First-principles data

| formula | space group | system | theory | remark | result |
|---|---|---|---|---|---|
| osmium monosilicide | Pm-3m, no. 221 | isolated 1.25 nm thick (110) slab, number of atomic layers N = 6 | r²SCAN | - | geometry-optimised interlayer separation (layers 1 and 2 from the top) 2.066 Å; geometry-optimised interlayer separation (layers 2 and 3 from the top) 2.073 Å; geometry-optimised interlayer separation (layers 3 and 4 from the top) 2.071 Å |
| an O vacancy near the interface of HfO2 on Ge(001) | - | 1.2 Å into the amorphous HfO2 from interface 1, the upper (001) face of Ge against HfO2, at a site bonded to 1 Ge + 1 Hf, Fermi level at the VBM of Ge, against O2 molecules | HSE06 | one site in one model; includes a wider rearrangement of the stack; the defect moves or rebonds away from this site; not converged with the cell's size; a lower structure may be missing; not checked against measurements | E_f (q = +2) -0.54 eV |
| clean GaN(10-10) | - | Si atom (bonded to 3 H and N) of intact adsorbed SiH3(NiPr2), adsorption density 1.01 nm⁻² | r2SCAN on r2SCAN+rVV10 geometries | at best metastable, as a reacted form is lower | ground-state Bader charge of Si 2.71 e; final-state Bader charge of Si, including the core-hole charge 1.91 e; extra electrons in the adsorbate's Bader volumes with the core hole relative to the ground state (overestimate of charge transfer) 0.22 |
| breaking of the Si-H bond of SiF3-H by OH⁻ ions accompanied by N(CH3)4⁺ in aqueous solution | - | extra explicit H2O: 3, etchant: 1 mol/L, preassociated, mechanism: associative, path: alternative to lowest found | LC-ωPBE-D3(BJ)/SMD//B3LYP-D4 | this method missed its lab check; rough, as a constrained structure stands in for a saddle | maximum Gibbs energy rise from the reactants or any minimum to a later transition state at 25 °C 110.9 kJ mol⁻¹ |
| h-boron nitride | P6_3/mmc, no. 194 | B vacancy (V_B), at the measured lattice, charge 0, spin 1/2, about C2v symmetry, nucleus: N with 3 B at 1.44 to 1.45 Å, 2.38 Å from the atom with the most spin, mean of 4 alike | DD-PBE0 on HSE06 geometries | may be spin-contaminated | a_iso(¹⁴N) 13.0 MHz; axial part b of the ¹⁴N hyperfine interaction (A∥ = a_iso + 2b) 2.70 MHz; Voronoi spin population of the atom 0.041 electrons |
| amorphous InGaO_x (In/Ga = 3/1) | - | O atom (neighbours Ga at 1.85 Å (which has 4 O), Ga at 1.88 Å (5 O), In at 2.30 Å (6 O), In at 2.44 Å (6 O)), defect-free, melt-quenched sample 8, broadened by 1 eV, energy scale aligned to the experimental peak of ZnO | r2SCAN with half a core hole | such values missed their lab check; a learned potential made the glass | O K-edge XANES onset energy at σ = 0.25 Mb 532.60 eV; normalized first moment of the O K-edge XAS spectrum over 528–548 eV 539.28 eV; energy position of peak 1 of 4 in the O K-edge X-ray absorption near-edge structure 534.5 eV; E_peak (O K-edge XAS, 2nd of 4 peaks) 537.9 eV; O K-edge XAS peak energy E_peak (3rd of 4) 540.8 eV; O K-edge XAS peak position (4th of 4 peaks) 545.4 eV |
| clean InP(110) | - | F atom (bonded to P of the surface) of reacted ClF3 (split into Cl (on In and P), 2 × F (on In) and F (on P)), adsorption density 0.68 nm⁻² | r2SCAN on r2SCAN+rVV10 geometries | other products may be lower | ground-state Bader charge of F -0.80 e; final-state Bader charge of F, including the core-hole charge -0.04 e; extra electrons in the adsorbate's Bader volumes with the core hole relative to the ground state (overestimate of charge transfer) 0.15 |
| reaction Ru(chd)(CO)3* → Ru(chd)(CO)2* + CO* on Al-terminated RuAl(100) precovered with 16.1 H per nm² | - | 1.61 nm² cell, chd: 1,3-cyclohexadiene | r2SCAN+rVV10//rev-vdW-DF2 | the same calculation in rev-vdW-DF2 missed its lab check on clean surfaces' barriers; the saddle has no imaginary mode on a rigid slab; the saddle is mainly another motion than the bond's breaking; the top lies below the separated reactants or products | intrinsic activation energy of the surface step, from the adsorbed reactant -0.38 eV; E_TS relative to the gas-phase reactant -2.51 eV; TS energy shift, covered minus clean surface, gas-referenced -1.62 eV |
| hydroxylated bixbyite In2O3(111), with 3.4 bridging OH per nm² | - | surface O atom (bonded to In, and to Ti of the adsorbate; 0.6 Å above the adsorbate-free surface's top heavy atom) beside the adsorbed product of the step O-H* + Ti(OiPr)4 → O-Ti(OiPr)3* + iPrOH, coverage 0.56 per nm² | r2SCAN+rVV10 | the product may have lower forms | d(O–In) 2.13 Å; substrate–adsorbate bond distance d(O–Ti) 1.70 Å |
| Nb on W's site beside P on S's site in free-standing monolayer 2H-WS2 | - | - | dielectric-dependent range-separated hybrid r2SCAN | such values missed their lab check | (0/-1) thermodynamic transition level above the valence band edge 0.99 eV; (0/-1) thermodynamic transition level below the conduction band edge 1.94 eV; position of the 0/-1 defect transition level relative to E_vac -5.45 eV; (-1/-2) thermodynamic transition level above the valence band edge 2.19 eV; (-1/-2) thermodynamic transition level below the conduction band edge 0.74 eV; position of the -1/-2 defect transition level relative to E_vac -4.24 eV |
| clean Ni(111) | - | ordered monolayer of the phosphonic acid C12H11O3P (R-PO(OH)2 → RPO3H* + ½ H2, R = biphenyl-4-yl), 3.21 molecules/nm², 1 per cell | BEEF-vdW on rev-vdW-DF2 geometries | this kind of calculation missed its lab check; such changes were mostly too negative | work function difference (coated minus uncoated) -1.07 eV |
| the aqueous cleavage of the Ti-O bond of Ti(OH)3-OTi(OH)3 (a cluster model of TiO2) by H2SO4 | - | 3 further explicit waters, etchant at 1 mol/L, its parts already together, a path on which the metal first binds the new group | ωB97M-V/C-PCM//B3LYP-D4 | this method missed its lab check; the metal has fewer neighbors than in many solids, so may react far more easily than its film; the metal may hold too few waters; ωB97M-V's barriers on metals are below measured ones; forms with a further bridge, which can be much lower, were left out | maximum Gibbs energy rise from the reactants or any minimum to a later transition state at 25 °C 39.7 kJ mol⁻¹; log10 k (Eyring, per bond, k in s⁻¹, 25 °C, 1 M preassociated etchant) 5.8 |